Simulation summary

formula; space group; system; method; remark; result
Br4Li2Mg; Cmmm, #65; V(Br), 4g (0.26, 0, 0), in the defect's most favourable growth limit; r2SCAN with HSE06 band edges; -; "formation energy (charge +1, Fermi level at VBM) -2.89 eV; formation energy (charge 0, Fermi level at VBM) 1.59 eV; formation energy (charge -1, Fermi level at VBM) 6.17 eV; formation energy (charge -2, Fermi level at VBM) 12.37 eV; formation energy (charge -3, Fermi level at VBM) 18.53 eV"
LaZn3As3; Pnma; La vacancy, in the growth that favours it most; r2SCAN with HSE06 band edges; -; "formation energy (charge 0, Fermi level at VBM) 1.64 eV; formation energy (charge -1, Fermi level at VBM) 1.65 eV; formation energy (charge -2, Fermi level at VBM) 1.67 eV; formation energy (charge -3, Fermi level at VBM) 1.73 eV"
HfS2; Fd-3m, #227; N(S), Δμ at the growth limit of lowest defect ΔHf; r2SCAN with HSE06 band edges; -; "formation energy (charge +2, Fermi level at VBM) 1.50 eV; formation energy (charge -1, Fermi level at VBM) 2.12 eV"
ordered Mg0.25Hg0.75S; P-43m, #215; S(i), Δμ at the growth limit of lowest defect ΔHf; r2SCAN+rVV10 with HSE06 band edges; further charges may be stable; "formation energy (charge +4, Fermi level at VBM) -0.53 eV; formation energy (charge +3, Fermi level at VBM) -0.32 eV; formation energy (charge +2, Fermi level at VBM) -0.13 eV; formation energy (charge +1, Fermi level at VBM) 0.68 eV; formation energy (charge 0, Fermi level at VBM) 1.27 eV"
Mg2SSe2Zn; Cmc21, #36; Er(Zn), Δμ at the growth limit of lowest defect ΔHf; r2SCAN with HSE06 band edges; further charges may be stable; "formation energy (charge +1, Fermi level at VBM) -1.09 eV; formation energy (charge 0, Fermi level at VBM) 2.22 eV; formation energy (charge -1, Fermi level at VBM) 5.98 eV"
Al10O16Zn; R3m, #160; Ni(Zn), Δμ at the growth limit of lowest defect ΔHf; r2SCAN with HSE06 band edges; further charges may be stable; "formation energy (charge +1, Fermi level at VBM) -1.41 eV; formation energy (charge 0, Fermi level at VBM) 0.45 eV; formation energy (charge -1, Fermi level at VBM) 5.61 eV; formation energy (charge -2, Fermi level at VBM) 12.41 eV"
AgCuGa2Se4; I-4, #82; Si(Ga), 2b position, fractional coordinates 0, 0, 0.5, optimal growth conditions for forming the defect; r2SCAN with HSE06 band edges; -; "formation energy (charge +1, Fermi level at VBM) -0.23 eV; formation energy (charge 0, Fermi level at VBM) 1.06 eV; formation energy (charge -1, Fermi level at VBM) 3.12 eV"
AgGaS5Zn3; P1, #1; Ga(Zn), Wyck. 1a, frac. coords. 0.5 0.34 1.0, most defect-favoring growth limit; r2SCAN with HSE06 band edges; further charges may be stable; "formation energy (charge +1, Fermi level at VBM) -1.29 eV; formation energy (charge -1, Fermi level at VBM) 4.30 eV"